Relaxed structures from a DFT study of randomly placed Zn atoms on Ta sites in Ta (Im-3m); 3.0 per 100 lattice sites

They can include metastable forms, forms that only their symmetry keeps from distorting, and reference structures, such as a clean host or a free molecule. Many lattices were held, and may come from another functional. Learned potentials proposed many of the starting structures, and made any amorphous part.

A periodic cell (194 Ta and 6 Zn atoms), relaxed in PBEsol with the lattice free:
200
Lattice="-3.2685 -6.5363 -13.0672 3.262 -13.0665 6.5321 -14.7016 -1.6383 4.9006" pbc="T T T"
Ta -4.892 -8.173 -11.435
Ta -6.541 -9.805 -9.795
Ta -3.266 -9.809 -9.816
Ta -6.549 -6.538 -9.804
Ta -3.26 -6.539 -9.806
Ta -1.64 -14.706 -8.167
Ta -8.185 -11.442 -8.175
Ta -4.913 -11.441 -8.171
Ta -14.69 -8.162 -8.167
Ta -11.43 -8.151 -8.166
Ta -8.193 -8.177 -8.173
Ta -4.905 -8.17 -8.174
Ta -4.91 -4.903 -8.167
Ta -1.63 -11.433 -8.149
Ta -6.544 -13.077 -6.554
Ta -9.827 -9.796 -6.567
Ta -13.063 -6.554 -6.551
Ta -6.555 -16.342 -6.537
Ta -3.276 -16.343 -6.532
Ta -13.057 -13.069 -6.535
Ta -9.808 -13.085 -6.541
Ta -3.289 -13.073 -6.533
Ta -16.324 -9.809 -6.545
Ta -13.041 -9.812 -6.527
Ta -6.542 -9.799 -6.547
Ta -3.282 -9.803 -6.529
Ta -6.547 -6.551 -6.531
Ta -9.807 -6.54 -6.538
Ta -3.268 -6.534 -6.536
Ta -8.184 -17.987 -4.865
Ta -4.918 -17.976 -4.903
Ta -1.634 -17.976 -4.908
Ta -14.705 -14.706 -4.911
Ta -11.427 -14.706 -4.894
Ta -8.175 -14.694 -4.892
Ta -4.916 -14.706 -4.901
Ta -1.657 -14.698 -4.9
Ta -14.708 -11.44 -4.916
Ta -11.437 -11.435 -4.913
Zn -8.182 -11.431 -4.908
Ta -4.905 -11.438 -4.918
Ta -1.622 -11.436 -4.9
Ta -14.692 -8.167 -4.915
Ta -11.437 -8.175 -4.905
Ta -8.174 -8.17 -4.9
Ta -4.911 -8.173 -4.901
Ta -1.642 -8.174 -4.901
Ta -8.192 -4.904 -4.908
Ta -4.908 -4.902 -4.895
Ta -1.623 -4.898 -4.892
Ta -9.809 -19.604 -3.253
Ta -6.539 -19.612 -3.26
Ta -13.069 -16.344 -3.271
Ta -9.799 -16.328 -3.28
Ta -6.549 -16.334 -3.274
Ta -3.282 -16.336 -3.271
Ta 0.006 -16.335 -3.272
Ta -13.066 -13.066 -3.273
Ta -9.81 -13.077 -3.259
Ta -6.532 -13.064 -3.262
Ta -3.288 -13.067 -3.256
Ta 0.006 -13.071 -3.267
Ta -16.328 -9.806 -3.264
Ta -13.054 -9.812 -3.251
Ta -9.816 -9.797 -3.259
Ta -3.285 -9.807 -3.261
Ta -9.798 -6.553 -3.262
Ta -16.33 -6.545 -3.267
Ta -13.057 -6.53 -3.289
Ta -6.552 -6.544 -3.274
Ta -3.267 -6.534 -3.264
Ta -6.546 -3.256 -3.261
Ta -3.268 -3.271 -3.268
Ta -6.532 -9.806 -3.246
Ta -8.17 -17.995 -1.657
Ta -8.17 -14.7 -1.658
Ta -14.69 -17.979 -1.634
Ta -11.438 -17.988 -1.643
Ta -4.915 -17.959 -1.632
Ta -14.686 -14.71 -1.63
Ta -11.439 -14.697 -1.64
Ta -4.918 -14.706 -1.631
Ta -1.64 -14.703 -1.641
Ta -14.697 -11.439 -1.629
Ta -11.425 -11.447 -1.628
Ta -8.173 -11.443 -1.619
Ta -4.912 -11.438 -1.645
Ta -1.643 -11.434 -1.634
Ta -14.689 -8.166 -1.624
Ta -11.436 -8.163 -1.613
Ta -8.179 -8.166 -1.635
Ta -4.91 -8.167 -1.619
Ta -1.634 -8.165 -1.637
Ta -14.69 -4.908 -1.628
Ta -11.436 -4.905 -1.632
Ta -8.171 -4.895 -1.616
Ta -4.924 -4.908 -1.643
Ta -1.647 -4.896 -1.629
Ta -1.649 -1.64 -1.634
Ta -13.066 -19.603 0.002
Ta -13.064 -16.343 -0.009
Zn -9.788 -16.335 -0.008
Ta -6.544 -16.326 -0.001
Ta -3.269 -16.324 -0.004
Ta -0.004 -16.335 0.003
Ta -13.065 -13.075 0
Ta -9.789 -13.063 -0.006
Ta -6.562 -13.076 -0.024
Ta -3.269 -13.067 -0.012
Ta -0.012 -13.071 0.004
Ta -13.066 -9.8 0.01
Ta -9.789 -9.793 -0.004
Ta -6.554 -9.795 -0.012
Ta -3.272 -9.797 -0.006
Ta -0.007 -9.792 -0.004
Ta -13.072 -6.545 -0.003
Ta -9.806 -6.515 0.012
Ta -6.542 -6.537 0.002
Ta -3.269 -6.545 0
Ta -0.004 -6.536 0.001
Ta -9.797 -3.268 -0.007
Ta -6.55 -3.277 0.003
Ta -3.276 -3.265 0
Ta 0.013 -3.264 0.004
Ta -11.434 -17.979 1.636
Ta -8.162 -17.98 1.632
Ta -11.435 -14.701 1.639
Ta -8.151 -14.69 1.639
Ta -4.924 -14.706 1.61
Ta -1.647 -14.695 1.637
Ta 1.629 -14.698 1.635
Ta -14.699 -11.432 1.642
Ta -11.449 -11.441 1.634
Ta -8.173 -11.443 1.645
Zn -4.922 -11.438 1.627
Ta -1.639 -11.436 1.635
Ta -14.712 -8.176 1.64
Ta -11.419 -8.167 1.631
Ta -8.179 -8.163 1.643
Ta -4.913 -8.161 1.628
Ta -1.648 -8.172 1.634
Ta -14.695 -4.895 1.635
Ta -11.423 -4.891 1.621
Ta -8.178 -4.905 1.637
Ta -4.922 -4.882 1.617
Ta -1.636 -4.898 1.629
Ta -4.907 -1.642 1.637
Zn -8.183 -1.648 1.659
Ta 0.003 -6.531 3.247
Ta -13.063 -16.34 3.268
Ta -9.798 -16.336 3.274
Ta -6.545 -16.326 3.258
Ta -13.073 -13.085 3.277
Ta -9.787 -13.074 3.261
Ta -6.54 -13.072 3.287
Ta -3.282 -13.076 3.286
Ta -0.019 -13.069 3.262
Ta -13.067 -9.813 3.264
Ta -9.795 -9.817 3.27
Ta -6.549 -9.794 3.282
Ta -3.275 -9.796 3.273
Ta -0.019 -9.8 3.264
Zn -13.051 -6.528 3.261
Ta -9.808 -6.52 3.262
Ta -6.528 -6.528 3.271
Ta -3.279 -6.541 3.272
Ta -13.045 -3.273 3.265
Zn -9.791 -3.269 3.272
Ta -6.532 -3.283 3.283
Ta -11.424 -14.712 4.889
Ta -8.166 -14.713 4.914
Ta -4.916 -14.704 4.892
Ta -1.647 -14.707 4.906
Ta -11.431 -11.435 4.901
Ta -8.17 -11.432 4.893
Ta -4.912 -11.442 4.914
Ta -1.645 -11.427 4.893
Ta 1.635 -11.441 4.897
Ta -11.425 -8.162 4.899
Ta -8.19 -8.157 4.895
Ta -4.91 -8.175 4.898
Ta -1.631 -8.17 4.896
Ta -11.43 -4.903 4.924
Ta -8.16 -4.909 4.9
Ta -14.678 -1.655 4.894
Ta -13.045 -13.078 6.537
Ta -9.793 -13.067 6.534
Ta -6.548 -13.076 6.529
Ta -3.281 -13.063 6.515
Ta -0.016 -13.068 6.534
Ta -13.064 -9.804 6.525
Ta -9.794 -9.807 6.54
Ta -6.539 -9.808 6.511
Ta -13.07 -6.543 6.542
Ta -9.782 -16.338 6.56
Ta -11.424 -14.724 8.179
Ta -8.165 -14.712 8.17
Ta -8.161 -11.45 8.175
Ta -11.429 -11.441 8.165
Ta -9.789 -13.069 9.791

A periodic cell (194 Ta and 6 Zn atoms), relaxed in PBEsol with the lattice free:
200
Lattice="-0.0087 -6.5294 -13.0603 -13.0735 -6.5375 3.2603 -6.5378 13.0683 -6.539" pbc="T T T"
Ta -8.182 4.898 -17.976
Ta -6.549 0.008 -16.331
Ta -6.547 3.24 -16.33
Ta -13.076 3.263 -16.336
Ta -9.812 3.271 -16.335
Zn -6.545 6.539 -16.328
Ta -17.99 -1.641 -14.698
Ta -14.726 -1.648 -14.703
Ta -11.452 -1.637 -14.701
Ta -8.187 -1.633 -14.696
Zn -4.922 -1.633 -14.7
Ta -17.976 1.64 -14.718
Ta -14.724 1.619 -14.699
Ta -11.439 1.627 -14.707
Ta -8.177 1.632 -14.714
Ta -4.916 1.65 -14.698
Ta -11.435 4.898 -14.704
Ta -8.187 4.891 -14.699
Ta -9.815 -6.517 -13.065
Ta -3.28 -6.515 -13.057
Ta -16.357 -3.277 -13.077
Ta -13.079 -3.269 -13.073
Ta -9.803 -3.26 -13.053
Ta -3.28 -3.254 -13.061
Ta -16.338 -0.004 -13.071
Ta -13.067 -0.001 -13.076
Ta -9.805 -0.007 -13.056
Ta -3.274 0.01 -13.055
Ta -16.352 3.26 -13.073
Ta -13.072 3.263 -13.07
Ta -9.809 3.253 -13.063
Ta -6.544 3.263 -13.063
Ta -9.807 6.531 -13.08
Ta -6.55 6.534 -13.069
Ta -6.543 9.79 -13.079
Ta -6.565 -3.263 -13.049
Ta -6.554 0.017 -13.048
Ta -4.907 4.904 -11.457
Ta -14.709 -8.161 -11.434
Ta -11.436 -8.15 -11.433
Ta -8.184 -8.157 -11.43
Ta -4.899 -8.159 -11.431
Ta -14.715 -4.898 -11.426
Ta -11.458 -4.904 -11.442
Ta -8.177 -4.906 -11.437
Ta -4.914 -4.886 -11.426
Ta -1.646 -4.896 -11.43
Ta -17.972 -1.63 -11.436
Ta -14.713 -1.631 -11.433
Ta -11.461 -1.636 -11.442
Ta -8.167 -1.618 -11.428
Ta -4.922 -1.628 -11.424
Ta -1.644 -1.633 -11.433
Ta -17.971 1.632 -11.434
Ta -14.717 1.624 -11.446
Ta -11.434 1.621 -11.417
Ta -8.184 1.636 -11.426
Ta -4.916 1.636 -11.425
Ta -14.714 4.891 -11.438
Ta -11.449 4.902 -11.429
Ta -8.173 4.896 -11.428
Ta -8.177 8.162 -11.446
Ta -13.092 -9.802 -9.798
Ta -9.807 -9.814 -9.802
Ta -13.09 -6.529 -9.805
Ta -9.813 -6.538 -9.798
Ta -6.558 -6.523 -9.798
Ta -3.286 -6.531 -9.795
Ta -16.36 -3.282 -9.801
Ta -13.089 -3.264 -9.807
Zn -9.814 -3.267 -9.805
Ta -3.26 -3.263 -9.806
Ta -6.54 -3.248 -9.803
Ta -16.346 0.002 -9.797
Ta -13.064 -0.004 -9.8
Ta -9.825 0.026 -9.801
Ta -6.545 -0.002 -9.814
Ta -3.287 0.008 -9.808
Ta -16.34 3.263 -9.792
Ta -13.063 3.255 -9.784
Ta -9.805 3.278 -9.811
Ta -6.536 3.281 -9.799
Ta -3.281 3.285 -9.796
Ta -13.088 6.538 -9.811
Ta -9.811 6.505 -9.793
Ta -6.53 6.527 -9.793
Ta -6.533 9.795 -9.797
Ta -11.448 -8.169 -8.17
Ta -8.179 -8.157 -8.165
Ta -14.705 -4.887 -8.168
Ta -11.46 -4.901 -8.164
Ta -8.172 -4.911 -8.162
Ta -4.907 -4.894 -8.171
Ta -1.653 -4.891 -8.156
Ta -14.701 -1.624 -8.169
Ta -11.427 -1.609 -8.174
Ta -8.173 -1.627 -8.151
Ta -4.93 -1.619 -8.155
Ta -1.637 -1.635 -8.173
Ta -17.986 1.622 -8.178
Ta -14.712 1.633 -8.175
Ta -11.438 1.626 -8.167
Ta -4.906 1.647 -8.163
Zn -8.179 1.655 -8.155
Ta -17.987 4.9 -8.184
Ta -14.703 4.884 -8.17
Ta -11.43 4.889 -8.182
Ta -8.159 4.903 -8.172
Ta -4.916 4.9 -8.178
Ta -11.437 8.154 -8.167
Ta -8.19 8.159 -8.164
Ta -4.924 8.16 -8.167
Ta -16.355 -0.011 -6.551
Ta -13.076 3.26 -6.551
Zn -9.783 3.259 -6.552
Ta -13.081 -9.793 -6.539
Ta -13.083 -6.525 -6.536
Ta -9.81 -6.528 -6.542
Ta -6.532 -6.543 -6.529
Ta -9.8 -3.258 -6.535
Ta -6.547 -3.252 -6.545
Ta -3.279 -3.26 -6.53
Ta -13.074 -3.247 -6.544
Ta -13.061 0.02 -6.537
Ta -9.814 0.008 -6.538
Ta -6.535 0.018 -6.519
Ta -3.285 0.005 -6.541
Ta -16.374 3.265 -6.545
Ta -6.526 3.281 -6.526
Ta -3.271 3.281 -6.528
Ta -16.339 6.515 -6.538
Ta -13.07 6.502 -6.542
Ta -9.799 6.526 -6.545
Ta -6.533 6.514 -6.527
Ta -9.809 9.806 -6.54
Ta -6.532 9.799 -6.537
Ta -11.436 -8.183 -4.907
Ta -14.699 -4.908 -4.908
Ta -11.441 -4.89 -4.921
Ta -8.173 -4.89 -4.916
Ta -4.91 -4.901 -4.903
Ta -14.716 -1.634 -4.909
Ta -11.443 -1.611 -4.913
Ta -8.178 -1.607 -4.92
Ta -4.895 -1.638 -4.896
Ta -1.641 -1.632 -4.895
Zn -14.729 1.624 -4.906
Ta -11.416 1.615 -4.901
Ta -8.153 1.634 -4.906
Ta -4.923 1.647 -4.909
Ta -1.638 1.637 -4.907
Ta -17.976 4.886 -4.899
Ta -14.7 4.891 -4.912
Ta -11.44 4.881 -4.904
Ta -8.153 4.893 -4.904
Ta -4.916 4.899 -4.894
Ta -11.434 8.143 -4.904
Ta -14.702 8.171 -4.911
Ta -8.179 8.167 -4.909
Ta -4.905 8.171 -4.9
Ta -13.073 -6.534 -3.269
Ta -9.801 -6.54 -3.271
Ta -9.808 -3.259 -3.263
Ta -6.545 -3.266 -3.27
Ta -3.268 -3.264 -3.268
Ta -13.072 -3.246 -3.281
Ta -16.367 -0.014 -3.26
Ta -13.078 -0.008 -3.269
Ta -9.809 0.013 -3.288
Ta -6.539 0.011 -3.272
Ta -3.274 0.02 -3.263
Ta -16.355 3.259 -3.271
Ta -13.072 3.258 -3.28
Ta -9.798 3.26 -3.287
Ta -6.553 3.268 -3.296
Ta -3.261 3.264 -3.274
Ta -16.344 6.514 -3.278
Ta -13.078 6.513 -3.273
Ta -9.797 6.515 -3.276
Ta -11.44 -4.895 -1.635
Ta -8.169 -4.907 -1.632
Ta -14.712 -1.624 -1.643
Ta -11.436 -1.634 -1.634
Ta -8.174 -1.622 -1.643
Ta -4.915 -1.634 -1.637
Ta -1.636 -1.633 -1.622
Ta -14.711 1.633 -1.638
Ta -11.442 1.635 -1.647
Ta -8.179 1.649 -1.629
Ta -4.904 1.637 -1.635
Ta -1.641 1.642 -1.625
Ta -13.077 -6.534 -0.016
Ta -13.086 -3.264 -0.001
Ta -9.808 -3.268 -0.006
Ta -6.537 -3.267 0.003
Ta -16.335 0.004 -0.023
Ta -13.087 0.001 -0.019
Ta -6.531 0.014 -0.012
Ta -11.443 -4.907 1.64
Ta -13.074 -6.537 3.248

A periodic cell (194 Ta and 6 Zn atoms), relaxed in PBEsol with the lattice free:
200
Lattice="0.0037 -6.5372 13.0691 -0.002 -13.0646 -6.5296 16.3409 0.0002 0.0047" pbc="T T T"
Ta 6.52 -13.055 -6.519
Ta 8.162 -11.464 -4.883
Ta 1.643 -11.423 -4.892
Ta 4.896 -11.405 -4.904
Ta 11.43 -11.44 -4.896
Ta 14.7 -11.433 -4.884
Ta 0.01 -13.066 -3.266
Ta 3.286 -13.079 -3.268
Ta 6.542 -13.072 -3.284
Ta 9.79 -13.067 -3.274
Ta 13.042 -13.075 -3.258
Ta 0.007 -9.794 -3.266
Ta 3.275 -9.817 -3.264
Ta 6.529 -9.797 -3.261
Ta 9.793 -9.798 -3.262
Ta 13.06 -9.796 -3.258
Zn 3.271 -6.521 -3.257
Ta 9.818 -6.531 -3.252
Ta 16.329 -6.531 -3.257
Ta 6.553 -6.527 -3.242
Ta 4.929 -14.709 -1.654
Zn 8.18 -14.718 -1.656
Ta 1.63 -14.698 -1.64
Ta 11.433 -14.698 -1.625
Ta 14.704 -14.701 -1.631
Ta 11.422 -11.456 -1.633
Ta 1.64 -11.422 -1.633
Ta 4.914 -11.439 -1.647
Ta 8.175 -11.426 -1.634
Ta 14.707 -11.44 -1.634
Ta 1.633 -8.171 -1.629
Ta 4.9 -8.173 -1.62
Ta 11.429 -8.158 -1.624
Ta 14.714 -8.159 -1.631
Ta 8.154 -8.132 -1.637
Ta 1.627 -4.899 -1.626
Ta 4.926 -4.887 -1.636
Ta 8.154 -4.905 -1.614
Ta 11.426 -4.9 -1.605
Ta 14.703 -4.892 -1.625
Ta 0.002 -13.07 -0.003
Ta 3.296 -13.08 -0.017
Ta 6.533 -13.07 -0.013
Ta 9.813 -13.079 0
Ta 13.059 -13.062 0.012
Ta 0 -9.805 0.007
Ta 3.279 -9.798 -0.008
Ta 6.545 -9.815 0.002
Ta 9.796 -9.805 -0.005
Ta 13.061 -9.793 0.001
Ta 0.002 -6.527 0
Ta 3.274 -6.514 0.011
Ta 6.522 -6.532 -0.009
Ta 9.795 -6.517 -0.006
Ta 13.081 -6.542 0.007
Ta 0.007 -3.258 0.006
Ta 3.27 -3.279 -0.016
Ta 6.551 -3.264 0.003
Ta 9.773 -3.262 0.01
Ta 13.054 -3.268 0.004
Ta 0.015 -0.005 0.001
Ta 3.266 -0.013 -0.004
Ta 9.78 -0.014 0.021
Ta 1.643 -14.7 1.633
Ta 4.921 -14.704 1.646
Ta 8.176 -14.711 1.644
Ta 11.426 -14.707 1.621
Ta 14.699 -14.707 1.637
Ta 1.647 -11.436 1.63
Ta 4.903 -11.43 1.638
Ta 8.166 -11.45 1.609
Ta 11.433 -11.429 1.646
Ta 14.708 -11.437 1.637
Ta 1.641 -8.168 1.626
Ta 4.917 -8.177 1.622
Ta 8.173 -8.155 1.632
Ta 11.425 -8.154 1.637
Ta 14.699 -8.16 1.639
Ta 1.648 -4.9 1.621
Ta 4.914 -4.905 1.617
Ta 8.16 -4.883 1.632
Ta 11.434 -4.903 1.618
Ta 14.695 -4.894 1.638
Zn 4.909 -1.654 1.634
Ta 1.638 -1.633 1.632
Ta 8.163 -1.629 1.615
Ta 11.442 -1.628 1.628
Ta 14.68 -1.638 1.639
Ta 0.009 -16.337 3.274
Ta 3.277 -16.335 3.273
Ta 6.541 -16.335 3.27
Ta 9.793 -16.315 3.281
Ta 13.068 -16.332 3.271
Ta 0 -13.068 3.27
Ta 3.281 -13.071 3.256
Ta 6.545 -13.07 3.277
Ta 9.804 -13.069 3.275
Ta 13.06 -13.069 3.275
Ta 0.008 -9.798 3.272
Ta 3.274 -9.804 3.272
Ta 6.541 -9.803 3.276
Ta 9.796 -9.823 3.267
Ta 13.067 -9.804 3.275
Ta 0.003 -6.531 3.261
Ta 3.283 -6.522 3.279
Ta 6.553 -6.505 3.264
Ta 9.796 -6.535 3.272
Ta 13.054 -6.524 3.275
Ta 0.034 -3.269 3.259
Ta 3.272 -3.267 3.268
Ta 6.537 -3.286 3.273
Zn 9.784 -3.255 3.276
Ta 13.066 -3.263 3.276
Ta 1.644 -17.961 4.904
Ta 4.915 -17.971 4.917
Ta 8.173 -17.972 4.904
Ta 11.421 -17.986 4.912
Ta 14.706 -17.974 4.913
Ta 1.647 -14.697 4.923
Ta 4.903 -14.705 4.916
Ta 8.166 -14.692 4.937
Ta 11.437 -14.71 4.904
Ta 14.711 -14.694 4.915
Ta 1.648 -11.44 4.921
Ta 4.917 -11.433 4.928
Ta 8.179 -11.428 4.904
Ta 11.426 -11.431 4.924
Ta 14.702 -11.435 4.913
Ta 1.644 -8.17 4.905
Ta 4.906 -8.161 4.895
Ta 8.173 -8.172 4.915
Ta 11.436 -8.152 4.906
Ta 14.706 -8.168 4.91
Ta 1.645 -4.9 4.899
Ta 4.935 -4.896 4.893
Ta 8.181 -4.916 4.914
Ta 11.428 -4.896 4.914
Ta 14.692 -4.895 4.899
Ta 13.081 -19.591 6.542
Ta 0.002 -16.34 6.539
Ta 0.001 -13.063 6.548
Ta 3.287 -13.057 6.545
Ta 13.06 -13.072 6.539
Ta 3.287 -9.805 6.549
Ta 6.557 -9.787 6.536
Ta 9.81 -9.795 6.533
Ta 16.335 -9.798 6.542
Ta 0.005 -6.537 6.536
Ta 3.284 -6.535 6.533
Ta 6.534 -6.538 6.538
Ta 9.796 -6.536 6.536
Ta 13.081 -6.535 6.539
Ta 0.004 -3.266 6.528
Ta 3.296 -3.267 6.513
Ta 6.546 -3.284 6.517
Ta 9.807 -3.272 6.545
Ta 13.052 -3.27 6.53
Ta 3.28 -16.335 6.555
Ta 6.546 -16.336 6.55
Ta 9.797 -16.326 6.554
Ta 13.063 -16.332 6.55
Ta 6.542 -13.066 6.557
Ta 9.818 -13.06 6.553
Ta 13.051 -9.802 6.553
Ta 1.634 -14.707 8.172
Ta 4.914 -14.675 8.18
Ta 8.165 -14.703 8.192
Ta 11.426 -14.682 8.184
Ta 14.715 -14.696 8.182
Ta 1.618 -11.428 8.17
Ta 4.911 -11.42 8.173
Zn 8.193 -11.413 8.199
Ta 11.435 -11.432 8.174
Ta 14.715 -11.433 8.183
Ta 1.65 -8.184 8.181
Ta 4.936 -8.187 8.161
Ta 8.168 -8.16 8.17
Ta 11.426 -8.169 8.16
Ta 14.69 -8.17 8.179
Ta 1.646 -4.901 8.167
Ta 4.908 -4.911 8.179
Ta 8.176 -4.901 8.159
Ta 11.435 -4.918 8.169
Ta 14.704 -4.903 8.17
Ta 13.032 -13.056 9.809
Ta 0.022 -9.803 9.809
Ta 3.276 -9.797 9.816
Ta 6.538 -9.798 9.822
Zn 9.79 -9.806 9.806
Ta 13.065 -9.806 9.805
Ta 6.551 -6.558 9.815
Ta 3.284 -6.529 9.81
Ta 9.798 -6.54 9.805
Ta 13.053 -6.547 9.803
Ta 16.342 -6.541 9.813
Ta 1.649 -8.185 11.434
Ta 4.918 -8.18 11.434
Ta 14.693 -8.176 11.439
Ta 8.157 -8.177 11.453
Ta 11.433 -8.162 11.468
